compound & case & functional & remark & energy of the initial state relative to the neutral dangling bond alone, H2 in the gas and a hole at the valence edge of Si0.75Ge0.25 [eV] & energy of the transition state relative to the neutral dangling bond alone, H2 in the gas and a hole at the valence edge of Si0.75Ge0.25 [eV] & energy of the final state relative to the neutral dangling bond alone, H2 in the gas and a hole at the valence edge of Si0.75Ge0.25 [eV] \\
\hline
SiO2 on pseudomorphic Si0.75Ge0.25(110) with the in-plane lattice constant of Si & Si dangling bond (backed by three Si, a centre of the Pb family) near the interface, 0.9 Å into the Si0.75Ge0.25 from interface 1, total charge +1, reaction: Si-H + H in a bond of the channel → bare Si + H2 & HISS & one path at one site in one model; the same calculation in HSE06 missed its lab check & -0.40 & 0.69 & 0.06 \\